Relaxed structures from a DFT study of interstitial O near the interface of ZrO2/SiO2 on Si(001)

They can include metastable forms and reference structures, such as a clean host or a free molecule. Learned potentials proposed many of the starting structures, and made any amorphous part.

A periodic cell (H4O131Si122Zr33, charge -2), relaxed in r2SCAN:
290
Lattice="10.8885 0 0 0 10.8885 0 1.0815 -0.3679 38.1182" pbc="T T T"
O 3.042 8.212 0
O 2.897 2.723 0.222
Si 4.087 3.839 0.305
O 8.336 8.092 0.262
Si 9.485 9.243 0.268
Si 1.63 1.725 0.444
Si 2.013 7.01 0.405
Si 4.12 9.355 0.448
Si 7.55 1.76 0.529
Si 7.21 6.953 0.52
Si 9.212 3.556 0.627
Si 2.849 0.029 1.639
Si 0.261 8.125 1.566
Si 8.51 -0.001 1.722
Si 5.72 2.741 1.654
Si 3.061 5.437 1.746
Si 8.323 5.357 1.817
Si 5.653 8.176 1.782
Si 0.126 2.74 1.886
Si 4.303 1.355 2.993
Si 9.8 6.771 3.019
Si 1.546 9.508 3.024
Si 1.588 4.137 3.097
Si 7.059 9.56 3.069
Si 9.799 1.271 3.217
Si 6.949 4.069 3.178
Si 4.358 6.783 3.161
Si 5.651 0.006 4.412
Si 2.953 2.713 4.4
Si 8.421 8.144 4.394
Si 2.927 8.168 4.418
Si 8.369 2.681 4.471
Si 0.233 5.468 4.465
Si 0.271 10.812 4.52
Si 5.663 5.436 4.556
Si 1.624 1.349 5.814
Si 6.997 1.342 5.816
Si 4.268 4.058 5.833
Si 9.752 4.069 5.805
Si 1.581 6.824 5.815
Si 7.073 6.811 5.83
Si 4.302 9.522 5.793
Si 9.749 9.474 5.827
Si 8.375 -0.027 7.15
Si 2.964 -0.005 7.192
Si 0.23 2.704 7.164
Si 5.65 2.708 7.175
Si 2.922 5.447 7.168
Si 8.408 5.426 7.194
Si 0.217 8.136 7.199
Si 5.675 8.165 7.168
Si 9.729 1.338 8.514
Si 1.573 4.091 8.531
Si 7.014 4.061 8.536
Si 4.304 6.787 8.529
Si 1.58 9.508 8.536
Si 7.037 9.523 8.541
Si 4.322 1.359 8.561
Si 9.755 6.783 8.575
Si 5.7 0.004 9.907
Si 11.067 -0.043 9.873
Si 8.36 2.684 9.895
Si 2.961 2.76 9.883
Si 5.658 5.422 9.9
Si 11.104 5.414 9.928
Si 2.957 8.157 9.896
Si 8.377 8.152 9.918
Si 1.565 1.36 11.128
Si 4.354 9.52 11.238
Si 7.031 1.339 11.331
Si 4.326 4.082 11.318
Si 9.693 4.056 11.252
Si 1.589 6.794 11.26
Si 6.998 6.791 11.265
Si 9.713 9.513 11.31
Si 2.967 0.064 12.458
Si 11.067 2.629 12.504
Si 8.339 5.434 12.629
Si 11.109 8.142 12.625
Si 8.332 -0.062 12.739
Si 5.684 2.71 12.712
Si 2.971 5.492 12.65
Si 5.683 8.163 12.662
Si 1.542 4.025 13.774
Si 1.666 9.574 13.794
Si 4.28 1.296 13.988
Si 9.774 1.293 13.995
Si 9.726 6.792 13.987
Si 7.013 4.103 14.096
Si 4.262 6.907 14.081
Si 6.997 9.456 14.19
Si 2.623 2.494 15.143
Si 10.944 5.169 15.13
Si 0.548 0.138 15.222
Si 8.722 2.941 15.269
Si 3.283 8.751 15.271
Si 5.098 10.379 15.286
Si 5.834 5.754 15.373
Si 8.229 7.834 15.513
O 1.554 1.357 15.608
O 9.858 4.054 15.705
O 7.049 6.749 15.834
H 0.866 5.807 16.188
O 3.014 3.233 16.521
O 8.166 2.186 16.597
O 11.238 10.235 16.637
H 5.387 -0.083 16.684
O 5.017 5.405 16.733
O 2.507 8.623 16.729
O 8.918 8.167 16.959
Si 1.328 9.352 17.621
O 6.431 3.6 17.856
O 9.98 5.96 17.905
Si 7.811 2.771 18.084
Si 2.498 3.353 18.066
O 1 4.018 18.088
Si 5.238 4.654 18.156
Si 9.779 7.542 18.22
O 11.244 8.235 18.257
O 9.166 3.561 18.524
O 3.769 4.18 18.682
Si 10.446 4.585 18.672
O 2.066 10.235 18.744
O 2.466 1.912 18.753
O 7.359 1.6 19.06
O 5.856 5.614 19.288
O 9 7.784 19.625
Si 2.051 0.672 19.717
O 6.476 10.17 19.998
O 11.423 0.897 20.187
O 10.688 4.959 20.197
Si 7.422 0.583 20.319
O 8.988 0.176 20.428
Si 6.291 5.284 20.827
O 3.017 0.563 20.988
O 7.75 4.679 21.079
Si 10.176 0.964 21.204
Si 9.209 8.085 21.228
O 5.215 4.223 21.449
Zr 5.883 8.895 21.384
O 9.825 2.513 21.498
O 6.255 6.761 21.494
O 10.407 9.053 21.513
O 7.026 1.236 21.727
O 3.174 5.782 21.722
Zr 9.671 4.445 21.804
O 4.021 8.281 21.883
O 7.832 8.656 21.992
O 9.348 6.689 22.098
O 2.842 3.148 22.262
Si 3.85 4.409 22.271
O 1.441 7.685 22.275
Si 2.927 7.213 22.433
O 10.512 0.365 22.68
O 5.25 10.385 22.661
Zr 3.198 1.08 22.95
O 11.244 4.706 23.139
Zr 11.478 9.303 23.218
Zr 7.558 6.693 23.301
O 2.477 9.999 23.377
Zr 6.552 0.885 23.655
O 4.948 2.061 23.689
O 1.48 1.758 23.807
O 6.427 5.1 23.833
O 3.815 4.66 23.906
O 8.819 4.887 23.881
O 5.838 7.681 24.043
O 8.47 2.018 24.085
O 3.303 7.246 24.091
Zr 1.819 3.788 24.226
Zr 4.365 9.238 24.217
Zr 10.411 1.425 24.555
Zr 10.412 6.037 24.672
O 11.415 7.857 24.737
O 8.673 7.454 24.787
Zr 7.507 3.659 25.015
O 6.192 10.142 24.958
O 10.73 10.389 25.002
O 3.715 0.415 25.125
Zr 5.003 5.995 25.053
O 1.392 5.505 25.368
O 11.041 3.162 25.472
O 6.597 1.684 25.656
O 5.622 4.1 25.932
O 2.763 3.037 25.981
Zr 2.078 7.301 26.046
Zr 4.64 2.286 26.09
O 3.69 8.792 26.088
O 6.676 6.259 26.399
O 8.487 9.683 26.545
O 9.801 5.988 26.55
O 3.719 6.102 26.648
Zr 8.271 7.547 26.84
O 1.391 0.814 26.875
O 9.821 1.308 26.913
O 8.051 3.698 26.914
Zr 6.681 10.535 26.89
O 1.364 9.067 27.05
Zr 10.405 10.144 27.033
Zr 2.964 10.513 26.963
Zr 1.097 2.771 27.334
O 4.763 0.663 27.463
O 6.406 8.704 27.718
Zr 6.54 4.814 27.924
O 1.37 6.555 27.946
O 10.001 8.089 27.947
O 5.152 3.137 28.129
O 7.369 0.956 28.316
O 10.437 3.891 28.27
Zr 8.92 2.401 28.379
O 2.427 3.85 28.471
O 8.172 6.086 28.533
Zr 3.24 5.823 28.699
Zr 10.168 5.92 28.665
O 5.303 6.104 29.001
O 2.569 10.281 29.003
Zr 1.172 8.487 29.113
O 10.694 10.3 29.079
O 3.257 7.828 29.166
Zr 5.707 1.659 29.383
O 1.014 1.94 29.462
O 7.358 3.391 29.486
Zr 5.506 8.179 29.495
O 5.327 10.42 29.743
O 3.825 1.563 30.154
O 11.086 7.056 30.225
O 9.351 1.844 30.322
Zr 2.452 3.037 30.368
O 7.177 8.089 30.508
O 2.9 5.156 30.568
Zr 10.993 0.525 30.693
Zr 3.519 10.377 30.698
O 9.639 4.609 30.953
O 1.218 9.377 31.059
O 4.567 8.644 31.319
O 5.945 2.477 31.43
Zr 8.014 3.28 31.464
O 2.005 0.927 31.818
O 1.151 3.699 31.897
Si 7.682 8.415 31.997
O 3.636 3.458 32.246
Si 10.67 4.521 32.172
O 7.122 4.945 32.249
O 9.192 7.941 32.218
Zr 11.191 7.939 32.238
O 9.968 0.023 32.39
O 7.497 9.992 32.358
O 2.48 7.266 32.499
O 7.993 1.742 32.742
Si 4.921 2.616 32.684
Zr 2.612 5.243 32.661
O 11.293 5.883 32.77
Si 8.485 0.234 33.002
O 6.624 7.612 33.016
O 4.299 1.173 33.135
O 3.169 9.889 33.064
Si 2.779 0.544 33.213
O 4.794 5.987 33.188
Zr 4.119 8.051 33.229
O 9.896 3.653 33.342
Si 6.442 5.963 33.273
O 5.523 3.317 34.049
O 11.174 8.701 34.119
O 1.926 0.896 34.512
O 8.296 0.063 34.644
O 2.447 5.199 34.648
O 7.223 5.784 34.713
Si 10.055 3.471 34.966
O 3.437 7.618 35.13
O 11.575 2.963 35.394
O 8.885 2.482 35.464
O 9.253 7.454 35.467
Si 10.758 8.116 35.539
O 3.562 2.559 35.59
Si 5.191 2.796 35.557
O 9.652 4.903 35.598
Si 7.89 1.22 35.69
O 6.278 1.568 35.723
Si 2.015 2.017 35.666
Si 8.489 6.044 35.685
Si 2.446 6.451 35.66
O 11.821 6.973 35.965
O 5.51 3.78 36.838
O 10.802 9.203 36.803
O 1.919 1.274 37.121
O 2.84 5.845 37.142
O 8.229 0.728 37.204
O 7.838 6.008 37.19
H 5.852 9.556 37.356
H 10.821 3.648 37.451

A periodic cell (H4O131Si122Zr33), relaxed in r2SCAN:
290
Lattice="10.8885 0 0 0 10.8885 0 1.0815 -0.3679 38.1182" pbc="T T T"
O 2.856 2.737 0.172
O 8.311 8.113 0.236
Si 4.034 3.865 0.311
Si 9.448 9.274 0.303
Si 1.589 1.746 0.447
Si 1.985 7.041 0.416
Si 4.088 9.377 0.437
Si 7.189 6.976 0.538
Si 7.507 1.803 0.581
Si 9.179 3.584 0.631
Si 2.82 0.053 1.631
Si 0.234 8.154 1.577
Si 8.473 0.029 1.742
Si 5.674 2.785 1.673
Si 8.304 5.386 1.827
Si 3.026 5.464 1.753
Si 5.622 8.203 1.776
Si 0.097 2.772 1.884
Si 4.268 1.38 2.994
Si 9.779 6.797 3.027
Si 1.526 9.537 3.025
Si 1.557 4.162 3.102
Si 7.026 9.581 3.075
Si 9.778 1.3 3.221
Si 6.923 4.104 3.186
Si 4.336 6.808 3.159
Si 5.623 0.034 4.411
Si 2.927 2.739 4.399
Si 2.907 8.195 4.414
Si 8.398 8.172 4.394
Si 8.346 2.71 4.469
Si 0.211 5.495 4.469
Si 0.253 10.842 4.519
Si 5.642 5.47 4.56
Si 1.605 1.375 5.814
Si 6.978 1.367 5.81
Si 4.248 4.083 5.827
Si 9.731 4.095 5.803
Si 7.055 6.84 5.83
Si 1.565 6.85 5.811
Si 4.282 9.547 5.79
Si 9.732 9.501 5.821
Si 8.36 0 7.14
Si 2.949 0.021 7.187
Si 0.214 2.732 7.158
Si 5.635 2.734 7.166
Si 2.909 5.474 7.16
Si 8.391 5.454 7.19
Si 5.66 8.194 7.164
Si 11.091 8.163 7.191
Si 9.717 1.363 8.502
Si 1.562 4.118 8.518
Si 6.999 4.086 8.525
Si 4.294 6.811 8.518
Si 1.569 9.531 8.527
Si 7.028 9.548 8.531
Si 4.314 1.381 8.551
Si 9.744 6.81 8.565
Si 5.695 0.027 9.896
Si 11.056 -0.018 9.857
Si 8.348 2.709 9.878
Si 2.956 2.787 9.863
Si 5.65 5.449 9.889
Si 11.099 5.445 9.913
Si 2.951 8.181 9.883
Si 8.369 8.18 9.906
Si 1.564 1.382 11.101
Si 9.686 4.085 11.224
Si 1.588 6.821 11.247
Si 4.357 9.535 11.224
Si 7.03 1.36 11.315
Si 4.32 4.105 11.3
Si 6.993 6.816 11.252
Si 9.708 9.538 11.296
Si 2.971 0.086 12.427
Si 11.063 2.656 12.462
Si 2.968 5.514 12.633
Si 8.344 5.462 12.605
Si 11.112 8.175 12.608
Si 8.332 -0.037 12.727
Si 5.682 2.729 12.686
Si 5.686 8.182 12.66
Si 1.534 4.04 13.739
Si 1.675 9.607 13.773
Si 4.285 1.308 13.958
Si 9.791 1.324 13.96
Si 9.738 6.816 13.964
Si 7.02 4.119 14.06
Si 4.262 6.913 14.074
Si 7.007 9.482 14.188
Si 2.631 2.514 15.091
Si 10.946 5.184 15.103
Si 0.567 0.182 15.194
Si 8.736 2.969 15.221
Si 3.287 8.765 15.242
Si 5.858 5.762 15.343
Si 5.097 10.398 15.271
Si 8.246 7.846 15.494
O 1.574 1.391 15.643
O 9.853 4.085 15.712
O 7.065 6.764 15.801
H 0.852 5.813 16.181
O 3.075 3.333 16.424
O 8.183 2.194 16.551
O 11.209 10.239 16.591
H 5.367 -0.056 16.672
O 2.494 8.629 16.704
O 5.118 5.401 16.75
O 8.917 8.104 16.98
Si 1.296 9.347 17.555
O 6.489 3.558 17.943
Si 7.875 2.726 18.048
Si 2.601 3.381 17.971
O 10.035 5.916 18.003
O 1.078 3.98 18.081
Si 5.318 4.651 18.157
Si 9.795 7.507 18.22
O 11.237 8.239 18.251
O 9.242 3.479 18.533
O 2.676 1.892 18.571
O 3.833 4.202 18.666
Si 10.518 4.504 18.657
O 1.993 10.246 18.704
O 7.483 1.512 19.013
O 5.934 5.591 19.325
Si 2.087 0.748 19.529
O 9.023 7.745 19.654
O 0.588 1.246 19.923
O 6.665 10.095 20.012
O 10.765 4.759 20.227
Si 7.562 0.547 20.291
O 9.152 0.224 20.47
Si 6.401 5.207 20.83
O 2.978 0.573 20.863
Si 10.412 1.004 21.09
O 7.854 4.563 21.082
Si 9.232 8.001 21.249
Zr 5.995 8.827 21.358
O 5.341 4.149 21.488
O 6.383 6.666 21.552
O 10.425 8.946 21.599
O 7.119 1.209 21.689
O 3.305 5.743 21.734
Zr 9.748 4.448 21.835
O 10.041 2.394 21.904
O 4.15 8.23 21.944
O 9.365 6.593 22.104
O 7.889 8.594 22.06
O 2.915 3.133 22.192
Si 3.953 4.354 22.256
O 1.568 7.641 22.254
O 11.071 0.27 22.381
Si 3.049 7.159 22.457
O 5.333 10.341 22.615
Zr 3.231 1.015 22.778
O 11.341 4.775 23.165
Zr 0.72 9.22 23.186
O 2.612 9.965 23.345
Zr 7.61 6.624 23.366
Zr 6.623 0.86 23.594
O 4.943 1.973 23.673
O 1.671 1.782 23.793
O 3.913 4.57 23.914
O 6.506 5.018 23.948
Zr 10.481 1.524 24.022
O 8.898 4.843 23.97
O 8.453 1.981 24.081
O 3.385 7.175 24.116
O 5.919 7.626 24.106
Zr 1.904 3.803 24.205
Zr 4.455 9.206 24.213
Zr 10.487 6.002 24.744
O 8.788 7.423 24.809
O 11.488 7.839 24.77
O 10.726 10.611 24.83
O 6.302 10.143 24.913
Zr 7.569 3.61 25.136
Zr 5.058 5.951 25.097
O 3.799 0.302 25.202
O 11.031 3.066 25.319
O 1.429 5.457 25.499
O 6.631 1.662 25.652
Zr 4.565 2.225 25.832
O 2.738 3.027 25.984
O 5.64 4.03 26.071
Zr 2.134 7.296 26.145
O 3.652 8.75 26.072
O 6.723 6.346 26.477
O 8.647 9.77 26.494
O 3.78 6.034 26.646
O 9.877 5.988 26.659
Zr 6.848 -0.197 26.815
Zr 8.437 7.523 26.827
Zr 10.539 10.399 26.909
O 1.525 0.775 27.022
O 8.035 3.759 27.037
O 1.318 9.126 27.041
Zr 3.095 10.459 27.049
O 9.953 1.453 27.155
Zr 0.962 2.718 27.239
O 4.71 0.974 27.499
O 5.667 8.994 27.451
Zr 6.536 4.933 28.037
O 10.031 7.962 28.116
O 7.021 8.889 28.074
O 1.84 6.804 28.187
O 7.275 1.131 28.314
O 10.429 3.916 28.329
O 2.27 3.735 28.454
Zr 8.913 2.484 28.556
O 4.92 3.712 28.621
Zr 3.384 5.439 28.643
O 8.13 6.126 28.662
Zr 10.056 5.87 28.891
O 5.217 6.413 29.007
O 2.889 9.618 29.034
O 10.629 10.335 29.035
Zr 0.889 8.537 29.146
Zr 5.599 1.868 29.372
O 0.865 1.883 29.546
O 7.309 3.461 29.565
Zr 5.637 8.36 29.61
O 5.384 10.558 29.922
O 3.69 1.533 30.054
O 11.066 7.006 30.303
Zr 2.31 2.983 30.39
O 9.233 1.862 30.466
O 2.829 5.141 30.529
O 7.256 8.116 30.619
Zr 3.549 10.405 30.744
Zr 10.871 0.494 30.776
O 9.565 4.663 30.925
O 1.011 9.414 31.062
O 4.406 8.525 31.187
O 5.836 2.523 31.436
Zr 7.91 3.275 31.587
O 1.93 0.921 31.824
O 1.045 3.712 31.902
Si 7.655 8.411 32.147
O 3.516 3.432 32.242
Si 10.569 4.54 32.176
O 7.055 4.978 32.276
Zr 11.146 7.939 32.347
O 9.147 7.906 32.385
O 9.855 0.058 32.477
O 2.405 7.258 32.498
O 7.415 9.974 32.483
Si 4.823 2.632 32.708
Zr 2.517 5.225 32.672
O 7.816 1.726 32.823
O 11.206 5.873 32.815
O 3.154 9.884 32.96
Si 8.376 0.246 33.111
O 4.234 1.159 33.096
O 6.5 7.62 33.061
Si 2.717 0.53 33.217
O 4.713 5.97 33.198
O 9.747 3.644 33.292
Si 6.361 5.958 33.329
Zr 4.053 8.01 33.257
O 5.429 3.338 34.051
O 11.165 8.739 34.168
O 1.887 0.83 34.532
O 2.384 5.219 34.639
O 8.221 0.072 34.736
O 7.167 5.805 34.739
Si 9.965 3.466 34.945
O 3.364 7.624 35.093
O 11.49 2.925 35.3
O 8.777 2.515 35.454
O 3.471 2.574 35.541
O 9.617 4.927 35.53
O 9.212 7.479 35.459
Si 5.101 2.82 35.579
Si 10.708 8.148 35.591
O 6.182 1.588 35.725
Si 1.937 1.998 35.662
Si 8.456 6.064 35.703
Si 2.38 6.452 35.684
Si 7.794 1.252 35.754
O 11.764 6.982 35.968
O 5.431 3.821 36.826
O 10.772 9.237 36.825
O 1.851 1.295 37.121
O 2.811 5.868 37.14
O 7.831 6.005 37.202
O 8.146 0.787 37.253
H 5.817 9.573 37.34
H 10.755 3.648 37.427
O 4.092 7.865 38.085

A periodic cell (H4O131Si122Zr33), relaxed in r2SCAN:
290
Lattice="10.8885 0 0 0 10.8885 0 1.0815 -0.3679 38.1182" pbc="T T T"
O 2.864 2.735 0.165
O 8.322 8.118 0.228
Si 4.045 3.858 0.306
Si 9.467 9.271 0.3
Si 1.602 1.738 0.44
Si 2.007 7.042 0.402
Si 4.104 9.384 0.438
Si 7.206 6.974 0.526
Si 7.519 1.802 0.592
Si 9.19 3.582 0.629
Si 2.832 0.053 1.634
Si 0.248 8.146 1.57
Si 8.489 0.025 1.744
Si 5.682 2.783 1.676
Si 3.038 5.463 1.746
Si 8.314 5.387 1.823
Si 5.635 8.199 1.767
Si 0.109 2.767 1.877
Si 4.276 1.381 2.998
Si 9.788 6.797 3.025
Si 1.535 9.534 3.023
Si 1.566 4.161 3.095
Si 7.036 9.578 3.072
Si 9.789 1.301 3.22
Si 6.931 4.107 3.184
Si 4.346 6.808 3.154
Si 5.631 0.032 4.41
Si 2.932 2.741 4.4
Si 2.915 8.194 4.412
Si 8.406 8.171 4.394
Si 8.353 2.711 4.467
Si 0.218 5.493 4.466
Si 0.26 10.84 4.518
Si 5.649 5.471 4.559
Si 1.608 1.377 5.814
Si 6.982 1.369 5.809
Si 4.252 4.086 5.827
Si 9.735 4.097 5.803
Si 7.059 6.842 5.831
Si 1.57 6.851 5.809
Si 4.286 9.548 5.79
Si 9.736 9.504 5.821
Si 8.362 0.002 7.141
Si 2.951 0.023 7.188
Si 0.215 2.733 7.159
Si 5.636 2.736 7.165
Si 2.911 5.477 7.161
Si 8.393 5.455 7.191
Si 0.205 8.165 7.19
Si 5.662 8.196 7.165
Si 9.715 1.367 8.505
Si 1.56 4.122 8.52
Si 6.997 4.089 8.527
Si 4.293 6.815 8.521
Si 1.568 9.535 8.528
Si 7.027 9.553 8.532
Si 4.312 1.386 8.552
Si 9.742 6.815 8.566
Si 5.692 0.032 9.897
Si 11.053 -0.015 9.861
Si 8.344 2.714 9.883
Si 2.952 2.791 9.866
Si 11.095 5.449 9.914
Si 5.646 5.452 9.893
Si 2.947 8.185 9.887
Si 8.365 8.184 9.908
Si 1.556 1.389 11.106
Si 9.679 4.093 11.228
Si 1.579 6.826 11.249
Si 4.35 9.544 11.226
Si 7.022 1.366 11.319
Si 4.313 4.11 11.305
Si 6.986 6.823 11.255
Si 9.7 9.544 11.3
Si 2.964 0.095 12.432
Si 11.053 2.664 12.468
Si 2.958 5.518 12.637
Si 8.335 5.469 12.611
Si 11.103 8.179 12.611
Si 8.322 -0.031 12.731
Si 5.672 2.734 12.693
Si 5.675 8.19 12.661
Si 1.521 4.047 13.749
Si 1.663 9.617 13.772
Si 4.272 1.318 13.969
Si 9.774 1.336 13.966
Si 9.726 6.825 13.972
Si 7.006 4.128 14.065
Si 4.246 6.925 14.074
Si 6.991 9.49 14.191
Si 2.614 2.521 15.105
Si 10.931 5.191 15.113
Si 0.549 0.19 15.191
Si 8.718 2.979 15.233
Si 3.265 8.773 15.248
Si 5.839 5.774 15.343
Si 5.081 10.403 15.279
Si 8.228 7.856 15.499
O 1.559 1.393 15.652
O 9.838 4.092 15.72
O 7.049 6.771 15.803
H 0.836 5.819 16.193
O 3.047 3.34 16.442
O 8.158 2.212 16.565
O 11.177 10.239 16.58
H 5.355 -0.054 16.681
O 5.089 5.421 16.748
O 2.462 8.631 16.705
O 8.889 8.118 16.988
Si 1.264 9.356 17.552
O 6.475 3.6 17.949
Si 2.578 3.4 17.99
O 10.008 5.933 18.015
Si 7.849 2.751 18.061
O 1.057 4.003 18.105
Si 5.295 4.686 18.162
Si 9.762 7.523 18.233
O 11.204 8.258 18.264
O 9.224 3.491 18.544
O 2.654 1.917 18.603
O 3.813 4.228 18.673
Si 10.493 4.524 18.675
O 1.962 10.269 18.688
O 7.436 1.545 19.028
O 5.907 5.638 19.324
Si 2.056 0.756 19.536
O 8.98 7.76 19.663
O 11.447 1.252 19.936
O 6.628 10.12 20.019
O 10.726 4.785 20.245
Si 7.517 0.576 20.304
O 9.107 0.261 20.481
Si 6.366 5.23 20.829
O 2.946 0.546 20.865
Si 10.375 1.028 21.1
O 7.81 4.559 21.064
Si 9.174 8.019 21.26
Zr 5.953 8.833 21.348
O 5.275 4.169 21.436
O 6.365 6.679 21.568
O 10.36 8.973 21.607
O 7.064 1.23 21.704
O 3.216 5.757 21.663
Zr 9.691 4.472 21.843
O 10.013 2.418 21.916
O 4.103 8.228 21.875
O 2.84 3.115 22.109
Si 3.856 4.352 22.149
O 9.306 6.614 22.118
O 7.837 8.615 22.08
O 1.509 7.675 22.201
O 11.023 0.285 22.393
Si 2.985 7.18 22.39
O 5.308 10.327 22.636
Zr 3.179 1.014 22.776
O 11.29 4.815 23.167
Zr 0.676 9.232 23.178
O 2.579 9.957 23.35
Zr 7.575 6.663 23.416
Zr 6.575 0.872 23.609
O 4.876 1.97 23.678
O 1.624 1.788 23.782
O 3.819 4.564 23.811
O 6.433 5.038 23.887
Zr 10.423 1.533 24.033
O 8.856 4.885 23.983
O 8.412 2.003 24.082
O 3.318 7.185 24.06
O 5.851 7.62 24.114
Zr 1.839 3.805 24.17
Zr 4.423 9.212 24.229
Zr 10.449 6.045 24.767
O 8.772 7.519 24.848
O 11.485 7.855 24.756
O 10.674 10.616 24.846
Zr 4.899 5.908 24.962
O 6.258 10.145 24.953
Zr 7.513 3.654 25.145
O 3.746 0.293 25.204
O 10.999 3.079 25.311
O 1.404 5.464 25.482
O 6.575 1.691 25.63
Zr 4.546 2.202 25.852
O 2.722 3.042 25.943
O 5.586 4.06 26.028
Zr 2.11 7.29 26.147
O 3.708 8.718 26.122
O 7.505 5.75 26.209
O 3.724 6.012 26.6
O 6.334 6.549 26.568
O 8.638 9.787 26.608
O 9.968 6.068 26.712
Zr 6.837 -0.209 26.854
Zr 8.412 7.616 26.898
Zr 10.555 10.421 26.922
O 1.535 0.791 27.028
O 1.312 9.125 27.032
Zr 3.076 10.439 27.046
O 7.995 3.546 27.082
O 9.987 1.463 27.154
Zr 0.968 2.741 27.216
O 4.761 0.862 27.485
O 6.505 8.906 27.751
Zr 6.588 4.853 28.018
O 9.995 8.01 28.145
O 1.865 6.822 28.2
O 10.43 3.932 28.317
O 7.325 1.088 28.362
O 2.309 3.716 28.431
Zr 8.962 2.442 28.594
O 4.972 3.63 28.56
Zr 3.402 5.448 28.625
O 8.088 6.185 28.657
Zr 10.037 5.875 28.885
O 5.224 6.367 29.03
O 2.873 9.623 29.026
O 10.661 10.355 29.05
Zr 0.891 8.541 29.155
Zr 5.646 1.833 29.383
O 0.849 1.903 29.557
O 7.35 3.462 29.584
Zr 5.791 8.313 29.565
O 5.44 10.521 29.897
O 3.726 1.502 30.029
O 11.064 6.995 30.288
Zr 2.342 2.958 30.367
O 9.245 1.831 30.522
O 2.849 5.103 30.508
O 7.408 8.184 30.571
Zr 3.617 10.359 30.716
Zr 10.906 0.487 30.806
O 9.595 4.641 30.92
O 4.464 8.486 31.116
O 1.009 9.389 31.073
O 5.875 2.488 31.436
Zr 7.948 3.243 31.609
O 1.969 0.896 31.807
O 1.081 3.679 31.898
Si 7.721 8.41 32.141
O 3.555 3.404 32.224
Si 10.605 4.51 32.164
O 7.095 4.953 32.268
O 9.19 7.873 32.418
Zr 11.188 7.908 32.353
O 9.892 0.055 32.511
O 2.441 7.226 32.456
O 7.459 9.959 32.506
Si 4.857 2.606 32.704
Zr 2.552 5.191 32.657
O 11.246 5.842 32.803
O 7.829 1.708 32.865
O 3.205 9.856 32.919
O 6.532 7.596 32.98
Si 8.412 0.235 33.141
O 4.272 1.134 33.093
Si 2.758 0.5 33.195
O 4.753 5.944 33.177
Zr 4.097 7.98 33.196
O 9.776 3.617 33.281
Si 6.4 5.943 33.305
O 5.456 3.321 34.046
O 11.216 8.73 34.163
O 1.929 0.797 34.514
O 2.425 5.208 34.622
O 7.205 5.825 34.718
O 8.257 0.05 34.763
Si 9.994 3.446 34.938
O 3.412 7.612 35.044
O 11.519 2.896 35.284
O 8.806 2.503 35.459
O 3.496 2.552 35.53
O 9.648 4.914 35.509
O 9.262 7.469 35.453
Si 1.965 1.967 35.646
Si 5.124 2.804 35.574
Si 10.756 8.141 35.587
O 6.207 1.575 35.724
Si 8.495 6.059 35.688
Si 2.433 6.449 35.66
Si 7.819 1.242 35.764
O 11.818 6.979 35.957
O 5.449 3.808 36.82
O 10.809 9.229 36.822
O 1.874 1.271 37.108
O 2.865 5.871 37.118
O 7.865 5.998 37.184
O 8.162 0.784 37.266
H 5.833 9.586 37.343
H 10.76 3.638 37.42
O 4.104 7.878 38.08
